DFT results

crystal, symmetry, functional, Re εr at 633 nm wavelength, "optical dielectric constant (imaginary part, 633 nm)"
Ba2TiNbO6, Fm-3m, r2SCAN+U, 2.2, 0.20
AlCaNY2, No. 123, DFT-r2SCAN, 11, 15
Cu2SnTe4, I-42m, r2SCAN+rVV10, 1.8, 4.2
MgPd2Sb, No. 194, DFT-r2SCAN, 3.5, 18